Computed values

* PbCd3Se2Te2 (Cm, no. 8), arsenic at the tellurium position (As(Te)) (next to 4 Cd), 1 in 8: r²SCAN+rVV10 (remark: doubtful) net spin moment of the cell 0.101 μB, largest spin moment on one atom 0.008 μB
* geikielite (MgTiO3) (R-3), Bi substituting for Mg, 1 in 8: optB86b-vdW net spin moment of the cell 0.998 μB, largest spin moment on one atom 0.402 μB
* In6Te2Se3S (P3m1, no. 156), lead at the indium position (Pb(In)) (site 6 of 6), 1 in 18: rev-vdW-DF2 (remark: doubtful) net spin moment of the cell 0.232 μB, largest spin moment on one atom 0.034 μB
* AgCo2GaF8 (Cmmm), Cd substituting for Ag, 1 in 4: vdW-DF2 (remark: not the ground state) net spin moment of the cell 23 μB, largest spin moment on one atom 2.610 μB
* CoAlCl6, germanium at the cobalt position (Ge(Co)) in a sheet, 1 in 4: r²SCAN+rVV10 (remark: doubtful: the cells may be in different spin or electronic states, so their differences needn't come from the stated change) net spin moment of the cell 11 μB, largest spin moment on one atom 2.851 μB
* Ba2LaTaO6 (R-3), Zr substituting for La, 1 in 4: DD-RSH-CAM (remark: doubtful) net spin moment of the cell 0.500 μB, largest spin moment on one atom 0.078 μB
* barium disilicide (P4_332, no. 212), bismuth at the silicon position (Bi(Si)), 1 in 32: HSE06 hybrid DFT net spin moment of the cell 1 μB, largest spin moment on one atom 0.073 μB
* NiVO4 (C2/c, no. 15), neutral oxygen vacancy defect (Va(O)) (3-fold site), 36-atom cell: r²SCAN-L net spin moment of the cell 8 μB, largest spin moment on one atom 1.235 μB
* SrAlVO5 (C2/c, no. 15), neutral vanadium vacancy defect (Va(V)), 32-atom cell: GAM net spin moment of the cell 0.999 μB, largest spin moment on one atom 0.415 μB
* KH2N (P21212), neutral N interstitial, 32-atom cell: r2SCAN meta-GGA net spin moment of the cell 1 μB
* alpha-NiMoO4 (C2/m), Be substituting for Ni (site 1 of 2), 1 in 4: r2SCAN meta-GGA net spin moment of the cell 6 μB, largest spin moment on one atom 1.667 μB
* double perovskite Ca2MnWO6, neutral oxygen self-interstitial (O(i)), 40-atom cell: GGA-PBEsol (remark: not the ground state) net spin moment of the cell 18 μB, largest spin moment on one atom 4.074 μB
* VSe2H, neutral vanadium vacancy defect (Va(V)) in a sheet, 48-atom cell: GGA-PBEsol net spin moment of the cell 1 μB, largest spin moment on one atom 0.073 μB
* Ni5SiSe2, neutral antisite nickel on the selenium sublattice (Ni(Se)) in a sheet, 32-atom cell: GGA-PBEsol (remark: doubtful: the moment doesn't fit the electron count, so bands are partly filled on this k-mesh) net spin moment of the cell 0.961 μB, largest spin moment on one atom 0.668 μB
* KCdN3O6 (R3), Sr substituting for K, 1 in 4: vdW-DF2 net spin moment of the cell 0.998 μB, largest spin moment on one atom 0.085 μB
* 2H-gallium(II) sulfide, calcium at the gallium position (Ca(Ga)), 1 in 16: r²SCAN+rVV10 net spin moment of the cell 1 μB, largest spin moment on one atom 0.226 μB
* SrB2MnO6 (R-3, no. 148), sulfur at the oxygen position (S(O)), 1 in 24: r2SCAN meta-GGA net spin moment of the cell 12 μB, largest spin moment on one atom 2.686 μB
* Ba2MnAs2O8 (P-1, no. 2), tin at the arsenic position (Sn(As)), 1 in 4: PBEsol+U net spin moment of the cell 9 μB, largest spin moment on one atom 4.583 μB
* chalcopyrite zinc tin arsenide, cobalt at the tin position (Co(Sn)), 1 in 10: r2SCAN meta-GGA net spin moment of the cell 1.046 μB, largest spin moment on one atom 1.321 μB
* ZrGeO4 (I41/a), Cd substituting for Zr, 1 in 4: DFT-LDA net spin moment of the cell 2 μB, largest spin moment on one atom 0.262 μB
* NaAcFeH6 (P3m1), neutral H vacancy (site 2 of 2), 27-atom cell: HLE17 net spin moment of the cell 2.996 μB, largest spin moment on one atom 2.384 μB
* Ba2VO4 (P2_1/c, no. 14), chlorine at the oxygen position (Cl(O)) (site 3 of 4), 1 in 16: r2SCAN meta-GGA net spin moment of the cell 5 μB, largest spin moment on one atom 1.323 μB
* Ba3FeO4 (R-3c, no. 167), neutral oxygen vacancy defect (Vac(O)) (next to 1 Fe), 32-atom cell: MGGAC net spin moment of the cell 14.02 μB, largest spin moment on one atom 3.486 μB
* V3GaO8 (Cm, no. 8), titanium at the vanadium position (Ti(V)) (site 1 of 3), 11.1% Ti: GGA-PBEsol net spin moment of the cell 5 μB, largest spin moment on one atom 0.735 μB
* strontium hexafluorogermanate (R-3, no. 148), neutral fluorine self-interstitial (F(i)), 32-atom cell: r2SCAN meta-GGA net spin moment of the cell 1 μB, largest spin moment on one atom 0.675 μB
* MoRuIrO6 (P3m1), neutral Ru vacancy, 36-atom cell: HSE06 hybrid DFT net spin moment of the cell 6.301 μB, largest spin moment on one atom 1.736 μB
* paramontroseite vanadium dioxide, bismuth at the vanadium position (Bi(V)), 1 in 8: HSE06 hybrid DFT net spin moment of the cell 6 μB, largest spin moment on one atom 1.072 μB
* SnWO5 (C2, no. 5), bismuth at the tin position (Bi(Sn)), 1 in 4: r2SCAN meta-GGA net spin moment of the cell 0.926 μB, largest spin moment on one atom 0.225 μB
* CsSiTe3 (Cc), P substituting for Si (site 1 of 2), 1 in 8: r2SCAN meta-GGA (remark: doubtful) net spin moment of the cell 0.333 μB, largest spin moment on one atom 0.071 μB
* CsK2Br3 (P-3m1, no. 164), selenium at the bromine position (Se(Br)) (next to 6 K), 1 in 12: r2SCAN meta-GGA net spin moment of the cell 1 μB, largest spin moment on one atom 0.823 μB
* zircon-type yttrium orthovanadate, platinum at the yttrium position (Pt(Y)), 1 in 6: mBEEF net spin moment of the cell 1 μB, largest spin moment on one atom 0.590 μB
* palmierite-type strontium orthovanadate, hafnium at the vanadium position (Hf(V)), 1 in 4: r²SCAN+rVV10 net spin moment of the cell 1 μB, largest spin moment on one atom 0.248 μB